Relaxed structures from a DFT study of a Si dangling bond (backed by three Si, a centre of the Pb family) near the interface of SiO2 on Si0.75Ge0.25(110) strained to Si

They can include metastable forms and reference structures, such as a clean host or a free molecule. Learned potentials proposed many of the starting structures, and made any amorphous part.

A reaction's end (Ge24H8NO73Si128, net moment 1 μB), relaxed in r2SCAN:
234
Lattice="10.8886 0 0 0 11.5491 0 -0.1192 0.8476 31.2664" pbc="T T T"
Si 1.509 4.1 0.548
Si 1.492 0.325 0.618
Si 7.933 2.162 0.63
Si 7.967 6.076 0.631
Si 2.864 6.041 0.677
Si 1.463 7.902 0.653
Si 2.727 9.884 0.7
Si 6.636 0.214 0.85
Si 2.9 2.205 0.77
Si 6.681 4.134 0.834
Si 6.714 8.036 0.841
Si 8.078 9.934 0.807
Si 0.004 0.303 2.502
Si 9.496 2.201 2.451
Si 0.019 4.119 2.452
Si 9.496 6.023 2.461
Ge 0.015 7.95 2.568
Si 9.541 9.924 2.62
Si 4.03 6.047 2.709
Si 3.989 9.905 2.687
Si 5.349 0.247 2.778
Si 4.045 2.18 2.783
Ge 5.401 4.121 2.808
Ge 5.395 7.994 2.789
Si 1.238 0.268 4.536
Si 8.162 2.191 4.462
Si 1.284 4.158 4.485
Si 8.199 6.042 4.491
Si 6.785 0.288 4.613
Ge 2.612 2.197 4.64
Si 2.667 6.044 4.6
Si 1.298 7.94 4.605
Ge 2.644 9.898 4.628
Ge 8.183 9.901 4.6
Si 6.857 4.126 4.655
Si 6.822 7.943 4.667
Si 10.85 0.241 6.503
Ge 9.469 2.168 6.477
Ge -0.02 4.151 6.49
Si 4.08 6.039 6.5
Si 9.495 6.086 6.461
Si -0.025 7.975 6.544
Si 5.457 0.254 6.556
Ge 4.077 2.206 6.584
Si 5.47 4.142 6.552
Si 5.432 7.967 6.565
Si 4.081 9.895 6.557
Si 9.513 9.886 6.576
Ge 8.122 6.061 8.42
Ge 1.344 0.265 8.463
Si 6.793 0.261 8.484
Si 2.701 2.219 8.523
Si 8.126 2.188 8.466
Si 1.333 4.104 8.472
Si 6.775 4.1 8.488
Ge 2.716 6.046 8.471
Si 1.338 7.995 8.47
Si 6.748 8.007 8.518
Si 2.739 9.873 8.495
Si 8.148 9.895 8.494
Si 4.016 2.198 10.45
Si 9.492 2.184 10.391
Si -0.01 4.08 10.4
Si 4.08 6.085 10.43
Ge 9.55 6.062 10.394
Si 0.021 8.018 10.428
Si 9.518 9.899 10.406
Si -0.031 11.817 10.431
Ge 5.409 11.812 10.438
Ge 5.417 4.121 10.453
Si 5.43 7.986 10.474
Si 4.038 9.862 10.458
Si 8.136 2.189 12.321
Si 1.326 4.102 12.338
Si 1.353 11.8 12.347
Si 2.683 2.185 12.376
Si 6.786 4.095 12.406
Ge 2.682 6.065 12.355
Ge 8.138 6.053 12.38
Si 1.31 8.018 12.398
Si 6.742 7.988 12.429
Si 2.716 9.891 12.411
Ge 8.16 9.896 12.378
Si 6.776 11.836 12.397
Si 4.071 2.177 14.282
Ge 9.531 2.222 14.252
Si 5.434 4.081 14.33
Si 0.016 4.158 14.284
Ge 4.107 6.072 14.333
Si 9.543 6.063 14.294
Si -0.023 7.98 14.339
Ge 0.019 11.777 14.334
Si 5.422 11.822 14.325
Si 5.436 8.036 14.396
Si 4.037 9.919 14.392
Si 9.494 9.864 14.362
Si 1.453 4.116 16.147
Si 2.761 2.172 16.217
Ge 8.107 6.053 16.199
Si 6.774 11.824 16.246
Ge 8.22 2.2 16.282
Si 6.752 4.096 16.264
Si 2.736 6.04 16.275
Si 8.098 9.909 16.252
Si 1.349 11.838 16.324
Ge 1.308 7.978 16.361
Si 6.716 8.022 16.387
Si 2.722 9.923 16.383
Si 4.191 2.172 18.082
Si 0.203 4.205 18.072
Si 9.525 5.941 18.074
Si 9.687 2.335 18.194
Si 5.454 4.139 18.238
Si 4.033 6.019 18.214
Si 9.41 9.965 18.171
Si -0.037 11.803 18.242
Si 5.475 11.756 18.197
Si 10.668 7.978 18.259
Si 5.326 7.949 18.357
Si 4.004 9.951 18.384
O 8.642 2.75 19.409
O 8.595 5.5 19.373
H 2.335 1.314 19.461
O 1.141 4.331 19.487
N 2.995 2.099 19.552
H 2.389 2.932 19.6
O 6.381 4.089 19.613
O 3.126 6.059 19.601
O 8.518 10.121 19.56
O 0.918 11.594 19.605
O 6.413 11.746 19.558
O 6.12 7.677 19.801
O 3.145 10.257 19.792
Si 7.965 4.122 19.949
Si 1.929 5.401 20.447
H 3.438 1.991 20.469
Si 0.235 7.934 20.535
Si 7.421 10.871 20.47
Si 1.777 10.614 20.595
O 0.974 6.556 21.027
O 1.041 9.259 21.039
H 9.809 7.968 21.201
Si 6.118 8.195 21.327
O 6.65 9.725 21.316
O 8.258 4.128 21.515
O 8.085 11.905 21.521
O 2.532 4.545 21.676
O 1.992 11.498 21.928
O 4.635 8.218 21.998
O 6.995 7.219 22.301
O 3.097 2.14 22.553
O 4.968 3.999 22.599
Si 3.372 3.734 22.77
Si 7.709 0.843 23.016
O 6.608 2.021 23.021
Si 8.739 4.608 22.959
O 9.197 6.168 23.02
Si 2.1 0.996 23.158
O 9.992 3.729 23.448
Si 8.112 7.284 23.491
O 0.727 1.702 23.634
Si 6.103 3.425 23.628
Si 4.455 8.343 23.605
O 8.429 8.878 23.662
O 9.048 1.289 23.774
O 7.029 11.174 23.796
O 7.393 4.375 23.855
O 3.217 9.296 23.972
Si 10.226 2.303 24.184
O 4.121 6.869 24.214
O 5.83 8.929 24.244
O 2.935 4.06 24.294
Si 7.238 9.718 24.419
O 2.727 11.797 24.448
O 0.804 10.129 24.798
H 0.353 9.287 24.893
O 7.831 6.859 25.05
Si 2.404 10.286 24.966
O 5.346 3.282 25.062
Si 3.904 3.811 25.589
O 10.142 2.546 25.787
Si 3.615 6.714 25.752
O 2.011 6.968 25.845
O 7.601 9.924 25.979
O 10.297 7.173 26.116
O 9.09 4.893 26.327
O 4.013 5.251 26.324
Si 8.82 6.488 26.286
H 6.708 0.719 26.491
O 3.264 2.691 26.534
O 2.865 10.035 26.5
O 4.379 7.867 26.572
Si 0.811 7.042 26.927
Si 9.471 3.449 26.957
Si 6.78 10.9 27.002
O 5.306 10.302 27.17
Si 4.077 9.292 27.282
O 8.13 2.809 27.611
O 8.146 7.048 27.636
O 1.37 1.317 27.789
O 0.882 5.76 27.878
O 1.019 8.315 27.884
Si 2.647 2.283 27.962
O 10.479 3.592 28.216
O 7.478 10.874 28.458
O 9.863 12.034 28.546
O 2.177 3.637 28.723
O 9.689 9.432 28.705
Si 0.795 4.471 28.83
O 3.86 8.9 28.839
O 3.737 1.482 28.85
O 7.371 4.958 28.903
Si 7.449 3.359 28.98
Si 7.424 6.556 28.991
Si 0.536 12.132 28.962
O 5.927 2.838 29.056
O 5.919 7.158 29.068
Si 0.363 9.189 29.06
O 1.115 10.624 29.121
Si 8.938 10.814 29.1
Si 4.767 7.999 29.846
Si 4.806 2.065 29.917
O 8.304 2.919 30.296
O 8.317 6.979 30.287
O 0.661 1.342 30.387
O 0.55 4.882 30.371
O 0.485 8.515 30.518
O 3.779 6.99 30.642
O 8.875 10.904 30.704
O 5.528 0.906 30.777
H 3.549 10.748 30.824
O 4.003 3.056 30.911
O 5.519 9.009 30.855
H 5.591 5.031 30.98

A reaction's end (Ge24H8NO73Si128, net moment 1 μB), relaxed in r2SCAN:
234
Lattice="10.8886 0 0 0 11.5491 0 -0.1192 0.8476 31.2664" pbc="T T T"
Si 1.5 4.096 0.532
Si 1.49 0.324 0.611
Si 7.932 2.166 0.638
Si 7.967 6.083 0.637
Si 1.46 7.903 0.649
Si 2.858 6.039 0.666
Si 2.724 9.885 0.701
Si 2.894 2.206 0.769
Si 6.681 4.14 0.836
Si 6.713 8.042 0.841
Si 8.075 9.941 0.801
Si 6.634 0.22 0.859
Si 0.019 4.132 2.45
Si 0.003 0.314 2.5
Si 9.495 2.214 2.454
Si 9.495 6.036 2.466
Ge 0.016 7.962 2.57
Si 9.54 9.935 2.617
Si 4.022 6.058 2.703
Si 3.986 9.915 2.69
Si 5.344 0.259 2.784
Si 4.04 2.192 2.784
Ge 5.397 4.133 2.806
Ge 5.391 8.005 2.788
Si 1.236 0.286 4.537
Si 8.158 2.21 4.462
Si 1.283 4.176 4.485
Si 8.197 6.06 4.492
Si 6.782 0.306 4.618
Ge 2.61 2.215 4.641
Si 2.665 6.064 4.598
Si 1.297 7.961 4.609
Ge 2.642 9.918 4.633
Ge 8.182 9.92 4.6
Si 6.852 4.146 4.653
Si 6.82 7.962 4.667
Si 10.846 0.267 6.504
Ge 9.463 2.192 6.475
Ge -0.024 4.173 6.489
Si 5.466 4.167 6.55
Si 4.078 6.066 6.5
Si 9.493 6.11 6.463
Si 10.858 8.003 6.548
Si 5.456 0.28 6.562
Ge 4.073 2.23 6.585
Si 5.431 7.995 6.567
Si 4.079 9.922 6.56
Si 9.506 9.912 6.582
Ge 8.12 6.091 8.42
Ge 1.339 0.294 8.465
Si 6.788 0.294 8.495
Si 2.697 2.248 8.522
Si 8.123 2.218 8.463
Si 1.331 4.136 8.474
Si 6.771 4.131 8.486
Ge 2.713 6.08 8.468
Si 1.333 8.026 8.475
Si 6.745 8.035 8.523
Si 2.734 9.904 8.497
Si 8.143 9.926 8.507
Si -0.037 0.301 10.434
Si 9.489 2.22 10.386
Si -0.015 4.122 10.405
Ge 5.411 4.159 10.45
Si 4.072 6.121 10.424
Ge 9.541 6.099 10.395
Si 0.016 8.056 10.433
Si 9.506 9.933 10.432
Ge 5.406 0.299 10.455
Si 4.008 2.234 10.454
Si 5.423 8.024 10.476
Si 4.032 9.9 10.467
Si 8.133 2.228 12.311
Si 1.316 4.146 12.347
Ge 2.676 6.109 12.35
Si 2.671 2.225 12.378
Si 6.787 4.133 12.396
Ge 8.125 6.104 12.375
Si 6.734 8.038 12.435
Si 1.307 8.067 12.41
Si 2.712 9.943 12.421
Ge 8.16 9.936 12.42
Si 1.339 11.839 12.357
Si 6.773 11.873 12.42
Ge 9.528 2.26 14.233
Si 4.056 2.216 14.275
Si 5.433 4.111 14.31
Si -0.017 4.217 14.278
Ge 4.117 6.105 14.317
Si 9.52 6.131 14.296
Ge -0.002 11.809 14.341
Si -0.022 8.037 14.364
Si 5.428 8.083 14.404
Si 9.458 9.904 14.44
Si 4.036 9.97 14.397
Si 5.427 11.874 14.354
Si 1.414 4.17 16.135
Si 2.7 2.232 16.169
Si 6.773 4.145 16.226
Si 2.749 6.06 16.244
Ge 8.073 6.126 16.186
Ge 8.221 2.245 16.25
Ge 1.358 8.002 16.345
Si 1.336 11.882 16.322
Si 6.745 11.915 16.306
Si 6.679 8.082 16.413
Si 2.731 9.983 16.395
Si 8.076 9.971 16.377
Si 9.501 5.949 18.04
Si 4.038 2.284 18.063
Si 0.173 4.219 18.078
Si 9.667 2.339 18.17
Si 5.469 4.138 18.168
Si 4.047 6.011 18.185
Si 10.753 7.923 18.237
Si 9.523 9.906 18.246
Si -0.041 11.825 18.254
Si 5.269 7.997 18.389
Si 3.999 10.074 18.423
Si 5.643 11.776 18.4
O 6.855 10.935 19.172
O 8.573 5.515 19.345
H 5.593 1.327 19.44
O 8.62 2.756 19.379
H 2.164 1.783 19.488
N 3.091 2.182 19.478
O 0.963 4.423 19.525
O 6.369 4.088 19.562
O 3.146 5.915 19.556
O 0.849 11.658 19.646
O 6.095 7.655 19.806
O 9.013 9.919 19.84
O 3.067 10.262 19.778
Si 7.946 4.132 19.919
H 3.519 2.095 20.389
Si 1.934 5.345 20.445
Si 0.297 7.91 20.544
Si 7.687 10.585 20.488
Si 1.725 10.667 20.599
O 0.987 9.301 21.025
O 1.137 6.61 21.055
H 9.863 7.819 21.178
Si 6.153 8.093 21.356
O 6.886 9.531 21.41
O 7.999 11.875 21.416
O 8.239 4.132 21.485
O 2.495 4.502 21.695
O 4.664 8.231 22
O 1.966 11.482 21.963
O 6.951 7.073 22.353
O 3.115 2.105 22.612
O 4.962 3.978 22.587
Si 3.363 3.703 22.764
Si 7.688 0.799 22.935
Si 8.735 4.564 22.94
O 6.59 1.977 22.98
O 9.202 6.119 23.045
Si 2.102 0.976 23.186
O 9.988 3.682 23.417
Si 8.092 7.206 23.518
Si 6.093 3.381 23.601
Si 4.46 8.328 23.607
O 9.049 1.243 23.662
O 0.728 1.673 23.67
O 8.423 8.796 23.672
O 7.052 11.123 23.741
O 7.397 4.31 23.842
O 3.216 9.272 23.97
Si 10.2 2.254 24.151
O 4.124 6.853 24.211
O 2.945 4.06 24.293
O 5.83 8.906 24.262
Si 7.248 9.681 24.399
O 2.715 11.766 24.48
H 0.376 9.209 24.795
O 0.798 10.07 24.816
O 5.349 3.237 25.043
Si 2.397 10.251 24.97
O 7.813 6.796 25.078
Si 3.916 3.788 25.574
O 10.062 2.482 25.758
Si 3.628 6.685 25.75
O 2.024 6.94 25.861
O 7.613 9.923 25.956
O 10.301 7.138 26.108
O 9.095 4.858 26.343
O 4.039 5.225 26.319
Si 8.827 6.45 26.296
O 3.276 2.674 26.532
O 2.864 9.995 26.504
H 6.684 12.255 26.456
O 4.391 7.833 26.579
Si 9.458 3.402 26.946
Si 0.811 7.016 26.927
Si 6.779 10.89 26.973
O 5.315 10.273 27.16
Si 4.085 9.263 27.275
O 8.119 2.786 27.628
O 8.171 7.029 27.65
O 1.385 1.293 27.783
O 0.866 5.732 27.88
O 1.005 8.284 27.896
Si 2.657 2.267 27.954
O 10.492 3.536 28.19
O 7.48 10.886 28.431
O 9.87 12.028 28.538
O 2.179 3.616 28.722
O 9.678 9.428 28.707
Si 0.787 4.436 28.817
O 3.868 8.886 28.837
O 3.743 1.473 28.857
O 7.386 4.951 28.926
Si 7.451 3.352 28.993
Si 7.44 6.549 29.001
Si 0.543 12.117 28.953
O 5.926 2.844 29.077
O 5.936 7.152 29.081
Si 0.352 9.175 29.057
O 1.113 10.606 29.12
Si 8.932 10.817 29.085
Si 4.775 7.992 29.846
Si 4.803 2.064 29.924
O 8.308 2.91 30.31
O 8.328 6.98 30.3
O 0.665 1.329 30.381
O 0.536 4.847 30.362
O 0.468 8.516 30.527
O 3.787 6.985 30.646
O 8.857 10.915 30.692
O 5.524 0.908 30.792
H 3.553 10.75 30.829
O 4 3.056 30.918
O 5.517 9.009 30.858
H 5.592 5.036 30.982

A reaction's end (Ge24H8NO73Si128, net moment 1 μB), relaxed in r2SCAN:
234
Lattice="10.8886 0 0 0 11.5491 0 -0.1192 0.8476 31.2664" pbc="T T T"
Si 1.512 4.108 0.541
Si 1.491 0.329 0.611
Si 7.931 2.168 0.633
Si 7.966 6.085 0.63
Si 1.467 7.908 0.648
Si 2.868 6.048 0.672
Si 2.727 9.89 0.7
Si 6.634 0.219 0.846
Si 2.897 2.21 0.767
Si 6.681 4.142 0.833
Si 6.713 8.044 0.839
Si 8.079 9.941 0.8
Si 0.019 4.128 2.449
Si 0.003 0.31 2.498
Si 9.495 2.21 2.451
Si 9.495 6.032 2.461
Ge 0.015 7.958 2.564
Si 9.54 9.931 2.617
Si 4.029 6.055 2.707
Si 3.987 9.912 2.689
Si 5.347 0.254 2.775
Si 4.044 2.187 2.781
Ge 5.4 4.129 2.805
Ge 5.395 8.002 2.789
Si 1.235 0.277 4.534
Si 8.158 2.2 4.459
Si 1.282 4.165 4.484
Si 8.198 6.05 4.489
Si 6.782 0.296 4.611
Ge 2.61 2.205 4.638
Si 2.664 6.053 4.595
Si 1.296 7.95 4.604
Ge 2.641 9.908 4.63
Ge 8.181 9.91 4.595
Si 6.854 4.135 4.654
Si 6.822 7.952 4.666
Si 10.846 0.25 6.5
Ge 9.462 2.175 6.474
Si 5.465 4.15 6.549
Ge -0.025 4.155 6.488
Si 4.075 6.048 6.497
Si 9.492 6.093 6.46
Si 10.858 7.985 6.543
Si 5.452 0.263 6.553
Ge 4.071 2.213 6.583
Si 5.428 7.976 6.564
Si 4.076 9.904 6.557
Si 9.507 9.895 6.573
Ge 8.117 6.067 8.417
Ge 1.339 0.272 8.461
Si 6.783 0.271 8.484
Si 2.696 2.225 8.522
Si 8.118 2.194 8.46
Si 1.328 4.111 8.474
Si 6.768 4.107 8.487
Ge 2.711 6.054 8.465
Si 1.331 8.001 8.47
Si 6.741 8.01 8.518
Si 2.732 9.879 8.496
Si 8.138 9.903 8.489
Si 9.48 2.191 10.387
Si -0.021 4.09 10.403
Si 4.068 6.089 10.422
Ge 9.535 6.066 10.394
Si 0.009 8.024 10.424
Si 9.505 9.904 10.404
Ge 5.398 11.82 10.441
Si 10.846 11.824 10.425
Si 4.005 2.207 10.456
Ge 5.41 4.129 10.454
Si 5.422 7.99 10.474
Si 4.029 9.867 10.467
Si 8.124 2.196 12.316
Si 1.307 4.104 12.347
Ge 2.666 6.067 12.342
Si 1.335 11.81 12.344
Si 2.669 2.192 12.383
Si 6.775 4.098 12.41
Ge 8.129 6.056 12.383
Si 1.3 8.024 12.399
Si 6.737 7.995 12.432
Si 2.7 9.904 12.418
Ge 8.154 9.902 12.377
Si 6.766 11.838 12.4
Si 4.046 2.178 14.291
Ge 9.506 2.221 14.251
Si 5.415 4.077 14.33
Si 0.001 4.152 14.299
Ge 4.089 6.068 14.319
Si 9.523 6.066 14.308
Si -0.034 7.983 14.346
Ge 0.007 11.787 14.33
Si 5.405 11.831 14.324
Si 5.416 8.033 14.391
Si 4.023 9.922 14.394
Si 9.479 9.869 14.363
Si 1.45 4.098 16.161
Ge 8.072 6.055 16.201
Si 8.06 9.907 16.241
Si 2.78 2.171 16.266
Ge 8.181 2.201 16.27
Si 6.722 4.099 16.273
Si 2.723 6.034 16.252
Si 6.741 11.83 16.257
Si 1.352 11.856 16.308
Ge 1.302 7.971 16.354
Si 6.678 8.019 16.389
Si 2.7 9.924 16.385
Si 0.193 4.191 18.087
Si 9.514 5.934 18.058
Si 9.409 9.972 18.128
Si 4.147 2.18 18.173
Si 9.654 2.332 18.171
Si 4.014 6.004 18.2
Si 10.652 7.974 18.228
Si -0.052 11.817 18.206
Si 5.441 11.779 18.229
Si 5.428 4.121 18.26
Si 5.278 7.949 18.375
Si 3.965 9.975 18.413
O 8.611 2.747 19.382
O 8.596 5.504 19.367
O 1.055 4.324 19.507
O 3.05 6.05 19.533
O 8.564 10.127 19.54
O 6.435 11.696 19.543
O 6.379 4.114 19.615
O 0.835 11.571 19.563
O 6.1 7.65 19.799
O 3.093 10.284 19.798
Si 7.963 4.126 19.947
Si 1.897 5.369 20.43
Si 0.231 7.929 20.513
Si 7.46 10.848 20.463
Si 1.703 10.665 20.585
O 0.954 6.551 20.999
O 1.03 9.254 20.993
H 9.786 7.961 21.145
Si 6.146 8.161 21.328
O 6.748 9.662 21.304
O 8.293 4.115 21.504
O 8.102 11.896 21.511
H 4.811 0.724 21.623
H 4.549 10.666 21.645
O 2.554 4.616 21.683
O 1.739 11.514 21.943
O 4.662 8.244 21.998
N 4.515 11.503 22.209
O 6.993 7.178 22.315
O 3.027 2.178 22.535
O 4.979 3.961 22.581
Si 3.366 3.734 22.738
H 5.204 11.406 22.941
Si 7.771 0.841 23.014
O 6.66 2.01 23.041
Si 8.757 4.595 22.957
O 9.214 6.158 23.02
Si 2.122 0.979 23.137
O 10.005 3.732 23.471
Si 8.121 7.257 23.496
Si 6.112 3.416 23.617
Si 4.469 8.348 23.609
O 0.782 1.728 23.708
O 8.445 8.849 23.664
O 9.112 1.281 23.754
O 7.396 4.381 23.835
O 7.114 11.17 23.819
O 3.211 9.265 23.984
Si 10.273 2.304 24.198
O 4.165 6.869 24.216
O 5.84 8.965 24.236
O 2.97 4.096 24.276
Si 7.274 9.701 24.429
O 2.684 11.776 24.467
H 0.4 9.172 24.781
O 0.791 10.046 24.833
Si 2.388 10.266 24.963
O 5.364 3.274 25.057
O 7.836 6.846 25.057
Si 3.92 3.817 25.567
Si 3.641 6.708 25.749
O 10.133 2.54 25.803
O 2.035 6.964 25.845
O 7.613 9.891 25.997
O 10.311 7.163 26.111
O 9.089 4.891 26.346
O 4.04 5.249 26.325
Si 8.831 6.485 26.289
O 3.269 2.704 26.522
O 2.869 10.026 26.501
H 6.73 12.248 26.479
O 4.398 7.863 26.577
Si 0.828 7.039 26.918
Si 9.471 3.445 26.965
Si 6.791 10.884 27.003
O 5.313 10.3 27.18
Si 4.08 9.29 27.277
O 8.129 2.809 27.624
O 8.162 7.054 27.641
O 1.378 1.319 27.784
Si 2.655 2.29 27.944
O 0.89 5.755 27.871
O 1.028 8.305 27.888
O 10.476 3.591 28.23
O 7.483 10.872 28.464
O 9.869 12.035 28.546
O 2.18 3.634 28.724
O 9.696 9.432 28.707
O 3.744 1.491 28.842
Si 0.8 4.471 28.823
O 3.862 8.9 28.838
O 7.384 4.967 28.923
Si 7.454 3.368 28.988
Si 7.438 6.566 28.993
Si 0.545 12.133 28.953
O 5.93 2.855 29.072
O 5.932 7.166 29.077
Si 0.372 9.189 29.052
O 1.123 10.625 29.12
Si 8.946 10.815 29.097
Si 4.772 8.004 29.842
Si 4.804 2.072 29.913
O 8.308 2.922 30.306
O 8.326 6.993 30.294
O 0.664 1.341 30.384
O 0.557 4.89 30.368
O 0.49 8.521 30.518
O 3.788 6.993 30.645
O 8.882 10.908 30.705
O 5.525 0.912 30.777
H 3.556 10.755 30.83
O 4.002 3.058 30.915
O 5.514 9.017 30.86
H 5.587 5.037 30.983

A reaction's end (Ge24H8NO73Si128, net moment 1 μB), relaxed in r2SCAN:
234
Lattice="10.8886 0 0 0 11.5491 0 -0.1192 0.8476 31.2664" pbc="T T T"
Si 1.514 4.098 0.548
Si 1.499 0.325 0.622
Si 7.941 2.163 0.639
Si 7.975 6.081 0.638
Si 2.869 6.04 0.679
Si 1.47 7.902 0.655
Si 2.734 9.884 0.707
Si 2.904 2.205 0.778
Si 6.691 4.137 0.841
Si 6.72 8.039 0.846
Si 8.083 9.938 0.807
Si 6.64 0.217 0.856
Si 0.013 0.305 2.51
Si 9.504 2.205 2.459
Si 0.027 4.123 2.46
Si 9.504 6.027 2.47
Ge 0.024 7.953 2.574
Si 9.549 9.927 2.622
Si 4.035 6.05 2.713
Si 3.996 9.907 2.696
Si 5.355 0.25 2.784
Si 4.052 2.184 2.792
Ge 5.41 4.125 2.813
Ge 5.403 7.997 2.797
Si 1.247 0.272 4.547
Si 8.169 2.196 4.468
Si 1.293 4.161 4.494
Si 8.209 6.045 4.499
Si 6.793 0.291 4.618
Si 2.676 6.049 4.606
Si 1.307 7.945 4.613
Ge 2.652 9.903 4.638
Ge 8.193 9.906 4.605
Ge 2.621 2.201 4.652
Si 6.864 4.13 4.662
Si 6.832 7.948 4.674
Si 10.86 0.247 6.516
Ge 9.475 2.172 6.483
Ge -0.011 4.152 6.5
Si 4.089 6.044 6.507
Si 9.504 6.089 6.472
Si 5.465 0.259 6.56
Ge 4.083 2.209 6.598
Si 5.478 4.146 6.559
Si -0.018 7.981 6.553
Si 5.443 7.973 6.574
Si 4.089 9.9 6.565
Si 9.52 9.891 6.585
Ge 8.132 6.063 8.431
Ge 1.353 0.269 8.48
Si 6.799 0.268 8.489
Si 2.71 2.222 8.54
Si 8.134 2.192 8.47
Si 1.344 4.109 8.486
Si 6.782 4.103 8.498
Ge 2.727 6.052 8.477
Si 1.346 7.997 8.479
Si 6.757 8.008 8.53
Si 2.747 9.875 8.504
Si 8.154 9.9 8.504
Si 9.498 2.189 10.395
Si -0.003 4.088 10.416
Si 4.086 6.087 10.434
Ge 9.551 6.064 10.408
Si 0.026 8.02 10.434
Si 9.523 9.902 10.423
Si -0.025 11.822 10.45
Ge 5.415 11.817 10.443
Si 4.019 2.203 10.477
Ge 5.426 4.125 10.465
Si 5.441 7.989 10.486
Si 4.045 9.865 10.473
Si 8.147 2.194 12.325
Si 2.688 2.19 12.412
Si 1.326 4.103 12.362
Si 6.795 4.095 12.418
Ge 2.683 6.065 12.354
Ge 8.149 6.052 12.4
Si 1.316 8.022 12.409
Si 6.759 7.995 12.444
Si 2.713 9.904 12.419
Ge 8.177 9.903 12.401
Si 1.349 11.81 12.378
Si 6.79 11.836 12.394
Si 4.068 2.178 14.324
Ge 9.534 2.22 14.259
Si 0.03 4.149 14.32
Si 5.439 4.077 14.336
Ge 4.109 6.065 14.329
Si 9.543 6.063 14.33
Si 5.426 11.829 14.305
Si -0.021 7.983 14.355
Si 5.427 8.036 14.394
Si 4.038 9.927 14.387
Si 9.497 9.87 14.398
Ge 0.034 11.789 14.383
Si 1.497 4.076 16.176
Ge 8.08 6.068 16.217
Si 6.767 11.829 16.221
Si 2.854 2.158 16.32
Ge 8.201 2.202 16.268
Si 6.743 4.102 16.277
Si 2.734 6.035 16.256
Ge 1.328 7.974 16.347
Si 8.074 9.897 16.281
Si 6.675 8.021 16.396
Si 2.713 9.929 16.37
Si 1.379 11.873 16.381
Si 0.176 4.214 18.055
Si 9.544 5.983 18.057
Si 9.651 2.344 18.183
Si 4.014 6.006 18.201
Si 9.431 9.949 18.174
Si 5.49 11.717 18.176
Si 5.454 4.164 18.251
Si 10.726 7.99 18.251
Si -0.058 11.813 18.281
Si 4.187 2.184 18.443
Si 5.271 7.952 18.378
Si 3.963 9.968 18.388
H 1.988 2.48 19.379
O 8.592 2.804 19.366
O 8.697 5.561 19.414
O 6.563 11.55 19.41
N 2.863 2.002 19.523
O 0.986 4.357 19.513
H 5.246 1.895 19.569
O 6.422 4.279 19.595
O 3.071 5.98 19.554
O 8.656 10.014 19.64
O 3.063 10.26 19.745
O 0.711 11.502 19.702
O 6.096 7.672 19.802
Si 7.992 4.199 19.945
Si 1.89 5.344 20.443
H 3.064 1.93 20.512
Si 7.503 10.784 20.463
Si 0.282 7.93 20.559
Si 1.734 10.639 20.608
O 1.004 6.549 21.044
O 1.087 9.235 21.09
H 9.83 7.949 21.169
Si 6.119 8.17 21.335
O 6.697 9.682 21.33
O 8.295 4.136 21.507
O 8.08 11.892 21.49
O 2.493 4.51 21.681
O 4.635 8.223 22.002
O 1.979 11.485 21.957
O 6.983 7.188 22.314
O 3.106 2.116 22.61
O 4.958 3.999 22.583
Si 3.363 3.714 22.757
Si 7.704 0.84 22.983
O 6.609 2.022 22.986
Si 8.747 4.608 22.962
O 9.202 6.169 23.036
Si 2.094 0.982 23.181
O 9.993 3.732 23.47
Si 8.104 7.273 23.501
Si 6.096 3.421 23.6
Si 4.451 8.342 23.609
O 9.04 1.29 23.747
O 0.72 1.692 23.655
O 8.419 8.868 23.663
O 7.387 4.372 23.836
O 7.029 11.174 23.775
O 3.206 9.281 23.982
Si 10.217 2.294 24.183
O 4.131 6.867 24.22
O 5.823 8.936 24.249
O 2.943 4.074 24.286
Si 7.233 9.723 24.409
O 2.701 11.778 24.482
H 0.369 9.22 24.819
O 0.791 10.082 24.836
O 5.35 3.269 25.042
Si 2.391 10.264 24.98
O 7.828 6.853 25.063
Si 3.912 3.806 25.571
O 10.119 2.523 25.792
Si 3.628 6.703 25.757
O 2.024 6.96 25.859
O 7.597 9.939 25.969
O 10.305 7.162 26.118
O 9.089 4.885 26.338
O 4.029 5.24 26.323
Si 8.825 6.481 26.289
H 6.681 0.724 26.491
O 3.273 2.69 26.529
O 2.867 10.015 26.513
O 4.391 7.851 26.587
Si 0.817 7.037 26.931
Si 9.469 3.439 26.959
Si 6.775 10.904 26.997
O 5.311 10.289 27.19
Si 4.082 9.277 27.289
O 8.131 2.805 27.626
O 8.161 7.046 27.646
O 1.384 1.313 27.794
O 0.88 5.758 27.889
O 1.019 8.307 27.896
Si 2.659 2.285 27.955
O 10.485 3.581 28.216
O 7.486 10.889 28.45
O 9.874 12.039 28.551
O 2.184 3.634 28.724
O 9.69 9.436 28.712
Si 0.798 4.463 28.829
O 3.863 8.889 28.849
O 3.748 1.489 28.853
O 7.392 4.96 28.929
Si 7.46 3.361 28.994
Si 7.441 6.559 29.001
Si 0.548 12.131 28.964
O 5.935 2.851 29.079
O 5.935 7.157 29.084
Si 0.364 9.189 29.063
O 1.121 10.622 29.131
Si 8.941 10.822 29.096
Si 4.811 2.07 29.924
Si 4.776 7.995 29.853
O 8.315 2.915 30.31
O 8.331 6.988 30.299
O 0.67 1.34 30.394
O 0.554 4.869 30.376
O 0.483 8.52 30.528
O 3.794 6.983 30.655
O 8.872 10.914 30.704
O 5.531 0.91 30.787
H 3.561 10.75 30.835
O 4.008 3.057 30.923
O 5.521 9.008 30.867
H 5.598 5.032 30.99
